Computed values

Re2Pr3O9 (#2) was studied in HSE06 (remark: without LO-TO splitting), where its highest-frequency Γ mode without LO–TO splitting equals 798 cm⁻¹.
Within r2SCAN, TlF3 (thallium(III) fluoride) (#71) is found to have a ΔEf of -1.93 eV/atom. Measurements on TlF3 (orthorhombic, Pnma) find a formation enthalpy of -573 kJ/mol.
InBiSe3 (#160) was studied in the RPA on parting layers (on PBEsol's orbitals, with rev-vdW-DF2's spacing and relaxation), where its exfoliation energy in the random phase approximation equals 19.2 meV/Å².
the ordered Mg0.5Cd0.5Se(010) surface (#31) was studied in r²SCAN+rVV10, where its semilocal EA equals 4.38 eV and its semilocal IP equals 6.30 eV.
Within r2SCAN, Sr3Fe2O5 (Immm) is found to have an incompressibility of 110 GPa.
AgSrO2 (#12) was studied in the study of doping limits (r²SCAN, against HSE06's band edges), where its E_CBM − E_pin for n-type doping equals -0.16 eV.
Within r2SCAN, the (100) surface of Cu2SiTe2Se (Imm2) is found to have an OOH adsorption energy using the regularized-restored SCAN (r²SCAN) functional of 2.62 eV.
Within RPBE, the (041) surface of SrPd5Sn3 (Cmcm) (remark: perhaps lowered by a distortion) is found to have a surface formation energy of 0.71 J/m².
Within RPBE, the (20-1) surface of CoTi4S8 (C2/m) is found to have a hydrogen adsorption energy calculated with the RPBE functional of 0.45 eV, a chlorine adsorption energy calculated with the RPBE functional of -0.87 eV and a hydrogen adsorption energy minus chlorine adsorption energy calculated with the RPBE functional of 1.31 eV.
CoMo11Si24 (#1) was studied in r²SCANh, where its mean atomic volume equals 13.1 Å^3/atom.
Al7PtCd16Ag8O32 (#8) was studied in r2SCAN (remark: the magnetic order is undecided), where its highest magnetic moment on any atom equals 0.26 Bohr magnetons, its μ_0M_s equals 0.01 T and its energy by which FM order is favored over the best competing order equals -1 meV per magnetic atom.
Ti3Ge (#82) (spin-restricted) was studied in r2SCAN, where its ΔEf equals -0.49 eV/atom.
Ga4In2O9 (#12) was studied in DD-RSH-CAM with spin-orbit coupling, where its calculated excess of the smallest direct bandgap over the fundamental bandgap at the DD-RSH-CAM level equals 0.02 eV.
CsCO2N5 (C2/c) was studied in HSE06, where its calculated energy gap equals 4.27 eV.
Within TASK, ScLiBr4 (#10) is found to have a calculated difference between the minimum direct gap and the fundamental gap with the TASK functional of 0.02 eV.
Within r²SCAN0, CrHg7Rb16F32 (#123) is found to have a mean atomic volume of 20.0 Å^3/atom.
the Ga3MgCa(112) surface (#119) was studied in r²SCAN+rVV10, where its electron work function equals 4.00 eV.
Within r2SCAN, the BeBa2P2(010) surface (#72) is found to have a surface formation energy of 0.33 J/m².
the V2As4O15(10-2) surface (#4) was studied in r2SCAN, where its VBM depth below vacuum equals 8.68 eV.
Within r2SCAN, NdLi3Se3 (#148) is found to have a formation energy E_f of the most favorable swap defect between two different elements of 1.79 eV.
Zn2Cd3TeSe4 (#5) was studied in r2SCAN, where its ΔEf equals -0.74 eV/atom.
Within r2SCAN, Ba7SnB6O18 (#148) is found to have a modulus of rigidity of 31 GPa and an E-modulus of 80 GPa.
Sc5SiTe4 (#166) was studied in PBEsol, where its crystallographic density Dx equals 5.36 g/cc, its E_hull (compound itself excluded from the hull) equals 22 meV/atom and its DOS at EF equals 0.56 per eV per atom.
ordered Mg0.75Zn0.25Te (#115) was studied in r²SCAN+rVV10, where its ΔEf equals -0.89 eV/atom.
Within an optimally tuned hybrid with spin-orbit coupling, MgBaO2 (#152) is found to have a calculated energy gap of 5.74 eV.
Within HSEsol, Mg4Cu8Ge4Te15Cl (#8) is found to have a ΔEf of -0.39 eV/atom.
IrAgS2 (#166) was studied in r²SCAN+rVV10, where its modulus of rigidity equals 27 GPa and its E-modulus equals 76 GPa.
Within HSE06, Mo6Gd3SbO24 (#1) is found to have a calculated Eg (direct) of 3.71 eV and a calculated energy gap including spin-orbit interaction of 3.66 eV.
Ta6Nb5Rh (Immm) was studied in r2SCAN, where its elongation of the equilibrium crystal habit equals 1.01, its particle flatness (Wulff model) equals 1, its area-averaged γ of the equilibrium crystal shape (ECS) equals 2.55 J/m², its E_form (5 nm NP) equals 0.232 eV/atom and its Wulff crystal sphericity equals 0.95.
the Zr6ON(10-11) surface (#155) was studied in r2SCAN, where its surface formation energy equals 1.98 J/m².
the MgSbF5(010) surface (#14) was studied in r²SCAN+rVV10 (remark: about 1.0 eV more on a face of like energy), where its semilocal EA equals 1.14 eV and its semilocal IP equals 5.80 eV.
Within a search for hops corrected in HSE06 (with a learned potential, which alone relaxed some or all structures), Na2HfSi2O7 (P-1) (ion: Na, by: vacancy, directions: 1) is found to have an Em(V_Na) along the lowest-barrier path (HSE06) of 0.59 eV.